First-principles data

Sr2PtIn3Ga4 [P-4m2] was studied in optB88-vdW, where its volume per atom equals 24.4 Å³/atom.

CoRuZr4 [I422] was studied in DFT-r2SCAN, where its volume per atom equals 19.4 Å³/atom.

Within CHGNet 0.3.0 (machine-learned potential), ordered Hf0.25Zr0.25Ti0.5CuSi2 [I4mm] is found to have a volume per atom of 14.6 Å³/atom.

Within MACE-MPA-0 (machine-learned potential), Sn4PbZnSe6 [C2/m] is found to have a volume per atom of 26.8 Å³/atom.

ordered LaP0.25Sb0.25As0.5 [Cmmm] (-0.75% (001) biaxial strain) was studied in DFT-r2SCAN, where its volume per atom equals 30.3 Å³/atom.

GeSi8C [Cm] was studied in PET-OMat-S (machine-learned potential), where its volume per atom equals 18.3 Å³/atom.

CdFeHf2 [P4/mmm] was studied in DFT (LDA), where its volume per atom equals 17.1 Å³/atom.

Within DFT-HSE06, GaTi3C [Pm-3m] (-1.5% (001) biaxial strain) is found to have a volume per atom of 13.7 Å³/atom.

Within mBEEF, Ag3Nb [Fm-3m] is found to have a volume per atom of 17.1 Å³/atom.

Within PET-OMat-S (machine-learned potential), Fe3Al2Ga [P-3m1] is found to have a volume per atom of 12.0 Å³/atom.

Hf5S4 [I4/m] was studied in vdW-DF2, where its volume per atom equals 21.0 Å³/atom.

Within DFT-PBEsol, Al3Co4Si [P4/mmm] is found to have a volume per atom of 11.0 Å³/atom.